[DFT (r2SCAN)] orthorhombic CrB, neutral Cr_B, 24-atom host supercell: largest shift of a host atom = 0.145 Å
[DFT (PBE)] SnSi₅Ge₆ (space group #6), neutral Geᵢ, 24-atom host supercell: largest shift of a host atom = 0.289 Å
[DFT-LDA] WC-type NbN (space group P-6m2), neutral N interstitial, 36-atom cell: largest shift of a host atom = 0.676 Å
[rVV10] VSnTe₄ (space group #10), neutral Cᵢ, 24-atom host supercell: largest shift of a host atom = 0.693 Å
[DFT (r2SCAN)] Na3LiAl4O8 (space group C2), neutral O vacancy (site 3 of 4), 32-atom cell: largest shift of a host atom = 0.400 Å
[DFT (PBEsol)] LaAg₂ (space group #227), neutral Agᵢ, 24-atom host supercell: largest shift of a host atom = 0.956 Å
[DFT (PBE)] Ga4AlP5 (space group Cm), neutral P interstitial, 30-atom cell: largest shift of a host atom = 1.099 Å
[DFT (PBE)] SnSi₃C₄ (space group #160), neutral Oᵢ, 32-atom host supercell: largest shift of a host atom = 0.395 Å
[DFT (PBEsol)] PbSb2O6-type SrSb₂O₆, neutral Srᵢ, 27-atom host supercell: largest shift of a host atom = 0.384 Å
[DFT (PBE)] CaF2-type CoSi₂, neutral Nᵢ, 24-atom host supercell: largest shift of a host atom = 0.322 Å
[DFT (r2SCAN)] HfZrO₄ (space group #88), neutral Hfᵢ, 24-atom host supercell: largest shift of a host atom = 2.466 Å
[PBE+D3(BJ)] trigonal Se, neutral Hᵢ, 27-atom host supercell: largest shift of a host atom = 0.305 Å